Calculations on Fe2Nb4O13 (#12) with r2SCAN+U+rVV10 yield a net moment of 0.00 μB/atom.